First-principles data

PBEsol predicts that the (0001) surface of Bi<sub>2</sub>O<sub>3</sub> (space group R-3c, rhombohedral) (9.2 Å slab) has a surface energy σ of 0.4 J m-2. PBE gives Al4PAs3 (space group Cm) a cell volume per atom of 23 Å³ per atom.